Computed values

[r2SCAN meta-GGA] Y₃Pd₂In₃ in P6̄2m, #189, (112̄1) face: specific surface energy = 1.07 J m⁻²